Computed values

Q: What does MACE-MPA-0 (machine-learned potential) give for intermetallic Sc<sub>5</sub>Co (#12)?
A: The formation energy is -0.1 eV/atom.

Task: estimate the DFT (r2SCAN) result for the (101) surface of Nb4VGa3 (I4/mcm) (11.1 Å film).
Answer: density of states within about 0.2 eV of the Fermi level 0.825 states/eV per atom

Q: What does hybrid DFT (HSE06) give for a neutral Zr vacancy in Zr<sub>4</sub>Ru<sub>7</sub>Ge<sub>6</sub> (zirconium ruthenium germanide) (#229) (34-atom cell, from the pure elements) (remark: doubtful: it includes the strain energy of another functional's geometry)?
A: The formation energy is 5.4 eV.

Q: What does DFT-PBEsol give for intermetallic Pt<sub>8</sub>Al (#139)?
A: The bulk modulus is 273 GPa.

Task: estimate the DFT (LDA) result for intermetallic Ca<sub>2</sub>Ir<sub>2</sub>Ni (1 0 0) (#71) (6.5 Å film) (remark: doubtful).
Answer: density of states within about 0.2 eV of the Fermi level 1.021 states/eV per atom

Task: estimate the PBEsol+D3(BJ) result for alpha-cristobalite SiO<sub>2</sub> (1 0 1) (12.3 Å film).
Answer: electron affinity 2.6 eV
In the lab, SiO2 (phase not stated) shows an electron affinity of 0.9 eV.

Task: estimate the vdW-DF3-opt1 result for substitutional Au on the Ni site (site 1 of 2) in intermetallic Ni<sub>6</sub>AgIn<sub>4</sub>Bi (#44) (1 in 18).
Answer: density of states within about 0.4 eV of the Fermi level 0.544 states/eV per atom

Task: estimate the r2SCAN+SOC result for intermetallic ScZrRuIr (1 1 0) (#216) (9.1 Å film).
Answer: surface energy 2.2 J/m2

Q: What does DFT (LDA) give for a neutral Ru antisite on the Al site (11-fold site) in intermetallic TiRuAl<sub>5</sub> (#123) (28-atom cell)?
A: The density of states within about 0.4 eV of the Fermi level is 0.483 states/eV per atom.

Task: estimate the DFT (LDA) result for substitutional Sn on the Ga site in intermetallic La<sub>2</sub>Ni<sub>3</sub>Ga<sub>2</sub> (#11) (1 in 8).
Answer: density of states within about 0.4 eV of the Fermi level 0.678 states/eV per atom

Q: What does AM05 give for a neutral Sr vacancy in Na<sub>2</sub>SrSnI<sub>6</sub> (sodium strontium tin iodide) (#146) (40-atom cell)?
A: The net spin moment of the cell is 2 μB and the largest spin moment on one atom is 0.122 μB.

Q: What does DFT-PBEsol give for a neutral Sn vacancy in CrSnO<sub>2</sub> (chromium tin oxide) (#194) (32-atom cell) (remark: doubtful)?
A: The density of states within about 0.4 eV of the Fermi level is 0.342 states/eV per atom and the spin polarisation near the Fermi level is 64.51 %.